Calculated properties

Formula & Space group & Method & Remark & Energy of mixing from Bi2S3 and Bi2Te3 in the Pnma structure [meV/atom] \\
\hline
ordered Bi2Te1.5S1.5 & Pmn21 & HSE06+D3 & - & 49.08 \\
ordered Bi2Te0.5S2.5 & Pmn21 & LDA & doubtful: it includes the strain energy of another functional's geometry & 32.79 \\